Simulation summary

Formula, System, Method, Remark, Reaction enthalpy at 298 K [eV]
reaction Ta(CH3O)5(g) + 4 [Al(N(CH3)2)3]2(g) → Al3Ta(s) + 5 Al(N(CH3)2)2(CH3O)(g) + 14 CH3NCH2(g) + 7 H2(g), -, ωB97M(2) with measured sublimation enthalpies and rev-vdW-DF2's formation energy of the solid, the same calculation in ωB97M-V missed its lab check, 26.65
reaction TiBr4(g) + 7/3 [AlI3]2(g) + 7/2 H2(g) → TiAl(s) + 1/6 AlBr3(g) + 7/2 AlBrI2(g) + 7 HI(g), -, ωB97M-V with measured sublimation enthalpies and rev-vdW-DF2's formation energy of the solid, this method missed its lab check, 7.70
reaction Rh(C2H4)2(acac)(g) + 9/2 CH3OH(g) → Rh(s) + Hacac(g) + 9/2 HCHO(g) + 4 CH4(g), "Hacac: acetylacetone (enol), acac: acetylacetonate", ωB97M-V with measured sublimation enthalpies, this method missed its lab check, -0.48
reaction 2/3 Ru3(CO)12(g) + 3/2 Si2H6(g) → Ru2Si3(s) + 8 CO(g) + 9/2 H2(g), -, ωB97M-V with measured sublimation enthalpies and rev-vdW-DF2's formation energy of the solid, this method missed its lab check, -0.97
reaction Ru(MeCp)2(g) + 24 N2O(g) → Ru(s) + 12 CO2(g) + 7 H2(g) + 24 N2(g), -, ωB97M(2) with measured sublimation enthalpies, the same calculation in ωB97M-V missed its lab check, -70.46
reaction Mo(CH2CHCH2)Cp(CO)2(g) + 5/2 N2H4(g) → Mo(s) + CH2CCH2(g) + 5 HCN(g) + 2 CO(g) + 11/2 H2(g), -, ωB97M-V with measured sublimation enthalpies, this method missed its lab check, 5.71
"reaction of Ir(CH2CHCH2)3(g) with 51/2 O3(g) to give Ir(s), 9 CO2(g), 51/2 O2(g) and 15/2 H2O(g)", -, ωB97M-V with measured sublimation enthalpies, this method missed its lab check, -105.14
reaction Co(iPr-dad)2(g) + 2 SiHCl3(g) → CoSi(s) + SiCl4(g) + 4 CH3CHCH2(g) + 4 HCN(g) + 2 H2(g) + 2 HCl(g), "iPr-dad: 1,4-diisopropyl-1,4-diazabutadiene", ωB97M-V with measured sublimation enthalpies and rev-vdW-DF2's formation energy of the solid, this method missed its lab check, 6.86